Simulation summary

the reaction Ni(tmeda)Cl* → NiCl* + tmeda* on Al-terminated Ni2Al3(10-11), tmeda: tetramethylethylenediamine / optB88-vdW//rev-vdW-DF2 (remark: this method puts whole depositions too far uphill) / reaction energy E_rxn, non-interacting separate adsorbates 0.21 eV
boron nitride (BN) (F-43m), cadmium substitutional on boron / r²SCAN (remark: this charge state isn't settled) / nearest-neighbour Cd–N distance, charge state +2 1.94 Å / magnitude of the Cd displacement from its lattice site for defect charge +2 0.01 Å / nearest-neighbour Cd–N distance, charge state +1 1.93 Å / magnitude of the Cd displacement from its lattice site for defect charge +1 0.01 Å
amorphous HfO2 with 6.7 OH per nm², band of the Hf-Cl stretch of Cl bonded to Hf (one mode per cell) at the reacting site after the step O-H* + O-HfCl3* → (O)2HfCl2* + HCl (earlier: HfCl4 binds at O-H and loses Cl as HCl), 1.2 nm² cell / rev-vdW-DF2 (remark: not checked against measurements; one small patch, and a learned potential made the glass; the product may have lower forms; less sure, as it couples to atoms that were held) / out-of-plane IR intensity per cell 15 km/mol
P atom dissolved interstitially in amorphous Mo2C, initial guess: largest voids, structure relaxed, mean across sites / r²SCAN (remark: a learned potential made the glass) / Bader charge of P at its equilibrium site -0.90 e / P Bader volume at the local minimum 14.6 Å³ / magnetic moment of P at rest (not at a saddle point) 0 Bohr magnetons / first-neighbour distance of the P atom at its local energy minimum 2.28 Å
the reaction chd* → cyclo[CH2CHCHCHCHCH]* + H* on Ir(100), chd: 1,3-cyclohexadiene / RPBE//rev-vdW-DF2 (remark: not checked against measurements) / reaction energy E_rxn, non-interacting separate adsorbates -0.76 eV
I adsorbed on clean Si(111)-2×2 (adatom and rest-atom structure), 7.8 atoms/nm², reaction I(g) → I(surface), lateral cell area of 1.53 nm² / RPBE//r2SCAN+rVV10 (remark: r2SCAN+rVV10 missed its lab check on metals; a rebuilt layer, which a real surface needn't reach) / cumulative average reaction energy up to this coverage, starting from zero -2.05 eV
pristine ZrN(100), ordered monolayer of the carboxylic acid C11H5F17O2 (R-COOH → RCOO* + ½ H2, R = 1H,1H,2H,2H-perfluorodecyl), 2.73 molecules/nm², 2 per cell / rev-vdW-DF2 (remark: this kind of calculation missed its lab check; such tilts were far too large) / average angle between the molecular tails and the surface normal 44.5 deg
[Pt(C3H3O4)(H2O)3]⁺ cation in water, square planar, singlet, ligand bound by 1 carboxyl O, protonated at carboxyl O; ligand, in any protonation state: malonate / B3LYP-D4/C-PCM with no outer waters / O–H bond length of the H with the most positive partial charge 0.975 Å / zero-point vibrational energy 377.3 kJ mol⁻¹ / ligancy of Pt 4
decomposition of adsorbed SiH3CH3 to adsorbed SiH2CH3 and adsorbed H on silicon-terminated Mo3Si(110) with 8.9 preadsorbed silicon atoms per square nanometer, simulation cell of 1.35 nm² in the surface plane / harmonic transition-state theory on rev-vdW-DF2 (remark: this method missed its lab check on clean surfaces' barriers; the barrier may be too low, as DFT didn't follow the whole path) / log10 of the forward rate constant in s⁻¹ at 200 °C 8.9 / log10 of the forward rate constant in s⁻¹ at 300 °C 9.4 / log10 of the forward rate constant in s⁻¹ at 400 °C 9.8 / common logarithm of the rate constant of the back reaction in s⁻¹ per site, at 300 °C and unit coverages 2.9 / log10 of the reactive uptake coefficient per gas-surface collision at T = 300 °C -2.1
shorted metal-ferroelectric-metal structure of Pca2_1 Hf0.5Zr0.5O2(001) with O-terminated RuO2(100) as top and bottom electrodes, 8 cation planes thick, ordered alloy, rutile RuO2 strained to fit the film, abrupt single-domain model, polarization counted from cubic fluorite, with 1/2 O removed for each outermost cation at its top interface, polarized toward the top interface, polarity named as it started, at the interface that the polarization points away from / r2SCAN+rVV10 (remark: not checked against measurements; the film didn't stay uniform, so its phase and any polarization are only the starting ones; the relaxation didn't fully converge; an electrode reconstructed; the film reconstructed here) / height of the first electrode layer above the film's outermost cations 1.58 Å / rumpling of the electrode's first atomic plane 0.50 Å / areal charge density σ of the nearer electrode half from Bader analysis -1.77 e/nm² / average Bader charge of the film's outermost O atoms -1.14 e / maximum height of the film's O atoms above its outermost cation plane 1.33 Å
H-terminated Ge(110) with one H per top-layer Ge atom, etch step Br2(g) → Br (held as an anion, near the surface but with no covalent bond to it) + Br (on the site's own Ge and its neighbour Ge), with the surface's Ge-Ge parted (the first reaction of Br2 near the Ge-Ge back bond of (*Ge)(*GeH)2GeBr), lateral cell area of 1.36 nm² / HSE06-D3(BJ)//r2SCAN+rVV10 with a ωB97M-V cluster correction (remark: not checked against measurements) / E_ads of the reactant prior to reaction (more negative = stronger binding) -0.30 eV / E(product) − E(separated reactants) 0.59 eV
splitting of Al(C2H5)3* into Al(C2H5)2* and C2H5* on the aluminum-terminated (110) face of Al3Ta already carrying 5.0 adsorbed iodine atoms per square nanometer, simulation cell of 1.4 nm² in the surface plane / rev-vdW-DF2 (remark: this method missed its lab check on clean surfaces' barriers; an adsorbed state may be short-lived; the saddle has no imaginary mode on a rigid slab) / forward activation barrier from the adsorbed reactant 0.07 eV
SiH2I2* → SiHI2* + H* over RuSi(110) in the CsCl structure type, Ru/Si-terminated, carrying 2.1 TMM/nm², 0.97 nm² cell, tmm: trimethylenemethane / r2SCAN+rVV10//rev-vdW-DF2 (remark: the same calculation in rev-vdW-DF2 missed its lab check on clean surfaces' barriers; the surface itself rearranges; the layer rearranges into a higher form than its reference, and a lower one may exist; the barrier may be too low, as DFT didn't follow the whole path; the clean surface's value is doubtful) / ΔETS relative to the clean surface (gas-phase reference for both) 0.47 eV
(Ga + V)-doped rutile TiO2 (16-f.u. cell, Ti sites substituted with 1 Ga and 1 V), lowest-energy arrangement identified, zero stress, space group Cm (No. 8), axes of the ideal rutile cell with a ≤ b / r2SCAN+rVV10 (remark: this method missed its lab check; the cell is polar, so this may be a frozen ferroelectric's response; undoped rutile TiO2 comes out much too soft) / soft TO mode frequency for E ∥ a 79 cm⁻¹ / wavenumber of the soft transverse optical phonon polarised along b 79 cm⁻¹ / polar soft-mode frequency ωSM along c 77 cm⁻¹ / Δε_soft/ε_ion along a 0.45 / soft-mode fraction of the ionic dielectric tensor component ε_ion,bb 0.45 / soft-mode share of the c-axis lattice permittivity 0.31
clean GaAs(110) surface, N atom (in C2H6N; bonded to 2 C, and to Ga of the surface) of the adsorbed product of the step Ti(NMe2)4 → Ti(NMe2)3* + NMe2*, adsorption density 0.74 nm⁻² / r2SCAN on r2SCAN+rVV10 geometries (remark: the product may have lower forms) / net Bader charge of the nitrogen atom in the ground state -1.29 e / Bader charge of N with the core hole (hole charge included) -1.21 e / extra electrons in the adsorbate's Bader volumes with the core hole relative to the ground state (overestimate of charge transfer) 0.29
α-Al2O3 (R-3c), vanadium (V, which isn't a vacancy) on Al's site, net spin 1 μB at charge +1 and 2 μB at charge 0 / r²SCAN (remark: such energies were too low in their lab check) / vertical emission energy for radiative electron capture at charge state +1 3.72 eV / vertical photoionization energy for electron emission from charge state 0 6.01 eV / vertical emission energy for radiative hole capture at charge state 0 1.14 eV / vertical absorption energy for exciting a valence band electron to the defect at charge +1 3.43 eV
wurtzite gallium nitride (P63mc), lithium substitutional on gallium adjacent to a nitrogen vacancy, charge 0, spin 1/2, about Cs symmetry, nucleus: Ga with 4 N at 1.93 to 1.98 Å, 6.21 Å from the atom with the most spin / r2SCAN on HSE06 geometries (remark: this charge is never the stable one) / ⁶⁹Ga quadrupole coupling constant 9.38 MHz / ∫(ρ↑ − ρ↓) dV over the atom's Voronoi cell 0.003 electrons
amorphous 1:4:1 indium-gallium-zinc oxide, O atom (neighbours Ga at 1.88 Å (which has 4 O), Ga at 1.90 Å (4 O), Ga at 1.95 Å (2 O); 3.16 Å from the defect) at an O vacancy holding one H (charge -1; as H on metal; the missing O was bonded to 3 Ga; nearest metals Ga at 1.5 Å, Ga at 2.1 Å, Ga at 2.4 Å, Ga at 3.7 Å and Ga at 3.8 Å) / r²SCAN (remark: such values missed their lab check; a learned potential made the glass; metals trap two of the electrons, and in HSE06 such forms are almost never as stable as charge +1) / ¹⁷O NMR quadrupolar coupling parameter C_Q 5.93 MHz / electric field gradient asymmetry parameter 0.71
amorphous gallium-zinc oxide (1:1 Ga:Zn), O atom (bonded to 1 Ga and 2 Zn at 1.86 to 2.04 Å), quenched structure 6, no defects / HSE06 on r2SCAN geometries (remark: such values missed their lab check; a learned potential made the glass; the sign means little, as η is near 1) / ¹⁷O NMR quadrupolar coupling parameter C_Q -3.70 MHz
Mg_Ir in a-Ir45Ta55, averaged over sites / PBEsol on r2SCAN geometries (remark: not checked against measurements; a learned potential made the glass; only 2 sites gave a value) / substitutional energy with respect to bulk magnesium and bulk iridium 1.29 eV
substitutional fluorine impurity (F_O) in low-density (4.75 g cm⁻³) amorphous InGaZnO4, averaged over sites / HSE06 (relaxed in HSE06) (remark: a learned potential made the glass; not checked against measurements; a lower hop is often missed; one hop doesn't show how mobile it is) / lowest single-hop migration barrier of F, charge +1 1.62 eV
gaseous ZnMe2(py), name: dimethyl(pyridine)zinc / G0W0@ωB97X-D3(BJ)//ωB97X-D3(BJ) (remark: not checked against measurements) / vertical ionization energy from occupied level 2 (counted from the HOMO, degenerate levels as one) 9.4 eV / vertical ionization energy from occupied level 3 (counted from the HOMO, degenerate levels as one) 10.2 eV / vertical ionization energy from occupied level 4 (counted from the HOMO, degenerate levels as one) 11.1 eV / vertical ionization energy from occupied level 5 (counted from the HOMO, degenerate levels as one) 11.8 eV / vertical ionization energy from occupied level 6 (counted from the HOMO, degenerate levels as one) 12.5 eV / vertical ionization energy from occupied level 7 (counted from the HOMO, degenerate levels as one) 12.5 eV
the product complex of the gas-phase reaction Ru(EtCp)(dmpd) + SiH(NH2)3 → RuH(EtCp) + Si(NH2)3(CH(C(CH2)(CH3))2), singlet; second reactant: a molecular model of a hydride on nitride; surface modeled: silicon nitride; dmpd: 2,4-dimethylpentadienyl / PBE0-D3(BJ)//ωB97X-D3(BJ) (remark: not checked against measurements) / ΔH(298 K) relative to separated reactants -1.8 kJ mol⁻¹
interstitial O close to the interfaces between SiO2 and both polar basal faces of 4H-SiC (model 3), 0.3 Å into the 4H-SiC from interface 1, the Si face, (0001), of 4H-SiC against SiO2, bonded to 2 Si at charge 0, bonded to 2 Si at charge -2 / r²SCAN (remark: one site in one model; shallow levels aren't counted; the defect moves or rebonds away from this site; its depth differs with its charge) / stable charge state q at EF = EV (4H-SiC) 0.00 e / stable charge state at the CBM of 4H-SiC -2 e
periclase (magnesium oxide), aluminum substitutional on magnesium adjacent to a magnesium vacancy, charge +1, spin 1, about C2v symmetry, nucleus: Mg with 6 O at 2.05 to 2.14 Å, 2.14 Å from the atom with the most spin, mean of 4 alike / PBEsol on HSE06 geometries (remark: the sign means little, as η is near 1) / ²⁵Mg quadrupolar coupling constant CQ -1.65 MHz
CH3NCCH adsorbate on Al/Cu-terminated θ-phase CuAl2(101) / optB88-vdW//rev-vdW-DF2 (remark: the same calculation in rev-vdW-DF2 missed its lab check) / formation energy relative to CH4(g), NH3(g) and H2(g) 3.67 eV
a free-standing (100) film of 6 cation layers cut from α-PbO2-type (Pbcn) TiO2, indexed on a 4.5 × 5.5 × 4.9 Å cell, with 3 H2O taken up on each face per 27 Å² cell / r2SCAN+rVV10 (remark: not checked against measurements) / average net Bader charge of surface H2O not coordinated to any cation 0.03 e
WO2Cl2* on Si-terminated tetragonal WSi2(112) with O* preadsorbed at 12.9 nm⁻², simulation cell of 1.24 nm² in the surface plane / RPBE//rev-vdW-DF2 (remark: the same calculation in rev-vdW-DF2 missed its lab check on clean surfaces; the surface itself rearranges; an adsorbed state may be short-lived; it may split as it lands; may include a further rebuilding of the surface) / E_ads (negative if bound) -0.11 eV
low quartz (silica), cadmium substitutional on silicon, charge state -1, total spin 1/2, approximate point group C1 / PBEsol on HSE06 geometries / total spin population on the Cd atoms 0.01 electrons / total spin population on the O atoms 0.99 electrons / total spin population on the Si atoms 0.00 electrons
Al at the coincidence interface of Ru(0001) with TiN(001), one solute atom per 1.01 nm², matched at 16:11 surface cells, rotated by 4.3°, TiN strained by 3.1% and -0.2% / RPBE (remark: the same calculation in r2SCAN missed its lab check; an idealized interface, with no sites tried inside the TiN) / Rice-Wang change in work of separation per solute atom, solute on the Ru fracture surface (negative if embrittling) -0.33 eV
amorphous indium-zinc oxide (1:2 In:Zn), H atom (neighbours Zn at 1.66 Å (which has 4 O), In at 1.84 Å (4 O); nearest O at 2.56 and 2.67 Å) at an O vacancy holding two H (charge 0; as two H on metals; the missing O was bonded to 2 In and 1 Zn; nearest metals Zn at 1.8 Å, In at 1.9 Å, In at 2.4 Å, In at 3.1 Å and Zn at 3.6 Å) / HSE06 on r2SCAN geometries (remark: such values missed their lab check, which had only other elements; a learned potential made the glass) / ²H quadrupolar coupling constant (C_Q) 0.052 MHz / electric field gradient asymmetry parameter 0.64
w-aluminum nitride, calcium substitutional on aluminum adjacent to a zirconium substitutional on aluminum, charge +1, spin 1/2, about C1 symmetry, nucleus: Al with 4 N at 1.86 to 1.94 Å, 1.94 Å from the atom with the most spin / HSE06 / ²⁷Al nuclear quadrupole coupling constant (NQCC) 9.66 MHz / asymmetry parameter η 0.39 / ∫(ρ↑ − ρ↓) dV over the atom's Voronoi cell -0.001 electrons / PAW-sphere s spin population of the atom -0.002 electrons / p-orbital spin population in the atom's PAW sphere -0.005 electrons / atomic d spin population ρd (PAW sphere) 0.003 electrons